LaCuOSe (P4/nmm, #129) / HSE06 / calculated band gap 2.7 eV; vs experiment: band gap 2.8 eV (ZrCuSiAs type)